| formula | space group | case | functional | density of states within about 0.4 eV of the Fermi energy [states/eV per atom] |
|---|---|---|---|---|
| cubic Ni₄PdTi | F4̄3m | neutral antisite Pd on the Ti sublattice, calculated in a cell of 24 atoms | r2SCAN | 1.091 |
| tetragonal WTaGe₂Si₂ | P4/mmm | - | PBEsol | 0.246 |